Calculated properties

A two-dimensional (2D) nanosheet of Hg2PBr (R3m, rhombohedral) (2 layers) was studied in LDA, where its calculated energy band gap equals 0.0 eV.
A (010)-oriented surface of MoZrP2 (Imm2, orthorhombic) (5.1 Å film) was studied in PBEsol, where its calculated energy band gap equals 0.0 eV.
A (100)-oriented surface of ordered Cs0.5Li0.5Br (P4/nmm, tetragonal) (15.7 Å film) was studied in HSE06@PBE, where its calculated energy band gap equals 5.3 eV.
Within HSE06@PBE, a (10-10)-oriented surface of Mg6S3Te2Se (P31m, trigonal) (6.4 Å film) is found to have a calculated energy band gap of 3.4 eV.
CuNaBaO2 (C2/c, monoclinic) was studied in r2SCAN0, where its calculated energy band gap equals 4.3 eV.
Within LDA, Fe6LiSi2Ge2 (R3m, rhombohedral) is found to have a calculated energy band gap of 0.0 eV.
Within HSE06, a (11-20)-oriented surface of HgCd2SeTe2 (P3m1, trigonal) (6.8 Å film) is found to have a calculated energy band gap of 1.8 eV.
Within RPBE, the (11-20) surface of WN2 (P63/mmc) (8.8 Å film) is found to have a calculated energy band gap of 0.0 eV.
Within r2SCAN, a (110)-oriented surface of zincblende AlAs (F-43m, cubic) (6.1 Å film) is found to have a calculated energy band gap of 0.6 eV. When bulk AlAs (F-43m) is measured, the band gap is 2.16 eV (approximate).
NaYO2 (R-3m) was studied in HSE06@PBE, where its calculated energy band gap equals 5.9 eV.
Within PBE0@PBE, PtK2H4 (I4/mmm, tetragonal) is found to have a calculated energy band gap of 4.6 eV.
Within HSEsol, a two-dimensional (2D) nanosheet of Pb2SO is found to have a calculated energy band gap of 2.1 eV.
Within LAK, Cd4HgS5 (I-4m2) is found to have a calculated energy band gap of 1.3 eV.
Within LDA (VWN), anti-NiAs-type NbN is found to have a calculated energy band gap of 0.0 eV. In experiments on NbN (δ, cubic, Fm-3m), the band gap is 0 eV (a metal, no gap).
Within PBE, the (010) surface of orthorhombic CsPbBr3 (Pnma) (4.7 Å film) is found to have a calculated energy band gap of 3.7 eV.
A (001)-oriented surface of SrI2 (Pnma, orthorhombic) (12.8 Å film) was studied in PBE, where its calculated energy band gap equals 3.3 eV.
Within rev-vdW-DF2, a sheet of Pb3SnO4 (Pmm2) (1 layer) is found to have a calculated energy band gap of 2.2 eV.
Within SCC-DFTB (tight binding), a (10-10)-oriented surface of hcp Ag (P63/mmc, hexagonal) (12.4 Å film) is found to have a calculated energy band gap of 0.0 eV. Measurements on bulk Ag (phase not stated) find a band gap of 0 eV (a metal, no gap).
The (010) surface of Sn3GeSi2 (Imm2) (6.5 Å film, hydrogen-capped) was studied in revPBE, where its calculated energy band gap equals 0.5 eV.
Within PBE+D3, a (11-20)-oriented surface of wurtzite GaAs (P63mc, hexagonal) (10.0 Å film) is found to have a calculated energy band gap of 1.3 eV. As measured, GaAs (phase not stated) has a band gap of 1.42 eV (approximate, undoped).
A two-dimensional (2D) nanosheet of Sn2PbO3 (Pmmn, orthorhombic) (2 layers) was studied in HSE06@PBE, where its calculated energy band gap equals 2.1 eV.
A (110)-oriented film of FeN (about 9 Å thick, with Al for the outermost Fe) was studied in LDA, where its calculated energy band gap equals 0.0 eV.
Within PBEsol0, Al4AsP2Sb (Pmm2) is found to have a calculated energy band gap of 1.9 eV.
A two-dimensional (2D) nanosheet of ordered SnTe0.5Se0.5 was studied in HSE06@PBE, where its calculated energy band gap equals 0.6 eV.